Sr3BN3(110) surface (space group P4/mmm, no. 123) by r2SCAN+rVV10 => surface energy σ 0.70 J m-2
Ca2BiSbO6(10-14) surface (space group R3, no. 146) by DFT (r2SCAN) (remark: may be polar) => surface energy σ 1.11 J m-2
Ca2SnGeTe4(01-15) surface (space group R-3m, no. 166) by DFT (r2SCAN) (remark: perhaps lowered by a distortion) => surface energy σ 0.29 J m-2
Ti3TaO2 (space group P-6m2), (0001) surface by DFT (r2SCAN) => surface energy σ 1.81 J m-2
PbLa3Sb4Se4S8(001) surface (space group P1, no. 1) by r2SCAN+rVV10 => surface energy σ 0.33 J m-2
Li6TlSn8Br24(111) surface (space group C2, no. 5) by DFT (r2SCAN) (remark: perhaps lowered by a distortion) => surface energy σ 0.09 J m-2
MnRhGe(231) surface (space group Ima2, no. 46) by DFT (r2SCAN) => surface energy σ 1.45 J m-2
CaCuAl(10-11) surface (space group P-6m2, no. 187) by DFT (r2SCAN) => surface energy σ 0.59 J m-2
Nb6O(100) surface (space group C2/m, no. 12) by DFT-PBEsol => surface energy σ 2.47 J m-2
PaTaC2(011) surface (space group Pnma, no. 62) by DFT (r2SCAN) => surface energy σ 2.63 J m-2
Co2Pd(101) surface (space group I4/mmm, no. 139) by DFT (r2SCAN) => surface energy σ 2.04 J m-2
ScW2AlB4(10-13) surface (space group P63/mmc, no. 194) by DFT (r2SCAN) => surface energy σ 2.70 J m-2